Q: What does hybrid DFT (HSE06) give for LaGaSe₂ [P2₁, No. 4] (+1% biaxial strain in the (001) plane)?
A: The theoretical electronic band gap is 1.10 eV.

Task: estimate the DFT (PBEsol) result for VAu [P4/nmm, No. 129].
Answer: bulk elastic modulus 193 GPa

Q: What does DFT (PBEsol) give for Na2PtS2 [Immm]?
A: The ε(0) is 14.3.

Q: What does DFT (r2SCAN) give for Sc₃Te [Cmcm, No. 63]?
A: The volumetric mass density is 4.578 g/cm3, the average distance from each atom to its closest neighbor is 2.945 Å, the unit-cell parameter a is 3.747 Å, the lattice parameter b is 11.33 Å, the c lattice constant is 8.968 Å and the mean Te-site bond distance (CN = 8) is 2.956 Å.

Task: estimate the DFT (PBEsol) result for Sc₂RuAl [Fm3̄m, No. 225].
Answer: DOS near E_F (about ±0.2 eV) 0.550 states/eV per atom, mean magnitude of the group velocity on the Fermi surface 4.676 10⁵ m/s, isotropically averaged Drude plasma energy 4.392 eV and ρ × λ (directional average) 12.29 10⁻¹⁶ Ω m²

Q: What does DFT (PBEsol) give for WMo₅C₆ [P6̄m2, No. 187]?
A: The formation energy from the elements is -0.23 eV per atom.

Task: estimate the r²SCAN+rVV10 result for AlBN₂ [Pm, No. 6] (-1% uniaxial strain along [100]).
Answer: theoretical E_g (direct) 3.656 eV

Q: What does DFT (PBEsol) give for TaNb₃VN₅ [P3m1, No. 156] (remark: without LO-TO splitting)?
A: The highest phonon wavenumber at q = 0 (without LO–TO splitting) is 632 cm^-1.